{"formula": "Ru", "sg": "#194", "case": "B-C interstitial pair, 96-site supercell, 3.51 Å apart, sharing 1 host neighbour, B beside 6 Ru, C beside 6 Ru", "xc": "r2SCAN", "relaxation volume change ΔV_rel on pairing [Å3]": 0.2, "max. displacement of a matrix atom [Å]": 0.14, "q_Bader(B) [e]": -0.04, "nearest B–Ru separation [Å]": 2.00, "q_Bader(C) [e]": -0.84, "nearest C–Ru separation [Å]": 1.98}
{"formula": "Mo", "sg": "#229", "case": "interstitial B paired with Al substituting for Mo, 108-site supercell, 1.96 Å apart, sharing 4 host neighbours, B beside 5 Mo", "xc": "r2SCAN", "relaxation volume change ΔV_rel on pairing [Å3]": -1.8, "max. displacement of a matrix atom [Å]": 0.40, "q_Bader(Al) [e]": 1.59, "nearest Al–Mo separation [Å]": 2.61, "displacement of Al from the ideal lattice site [Å]": 0.40, "q_Bader(B) [e]": -1.46}
{"formula": "Cu", "sg": "#225", "case": "interstitial B paired with Ag substituting for Cu, 108-site supercell, 2.14 Å apart, sharing 4 host neighbours, B beside 5 Cu", "xc": "r2SCAN", "relaxation volume change ΔV_rel on pairing [Å3]": 0.3, "max. displacement of a matrix atom [Å]": 0.32, "q_Bader(Ag) [e]": -0.12, "nearest Ag–Cu separation [Å]": 2.55, "displacement of Ag from the ideal lattice site [Å]": 0.13, "q_Bader(B) [e]": -0.18}